Calculated properties

Li3BN2 (space group P42/mnm) by HSE06 hybrid DFT → computed E_g^dir 5.25 eV, ρ 1.79 g/cm^3, energy relative to competing phases -142 meV per atom; vs lab value: Li3BN2 (α, tetragonal, P42212): density 1.75 g/cm³ (experimental density)
AsSeYZr (space group R3m, rhombohedral) by r2SCAN meta-GGA → computed E_g 0.00 eV
Cl6LiVW (space group R3, rhombohedral) by r2SCAN+U → ρ 3.91 g/cm^3, energy relative to competing phases 53 meV per atom
CoH4Ti (space group I41/amd, tetragonal) by r2SCAN meta-GGA → E_f -0.16 eV/atom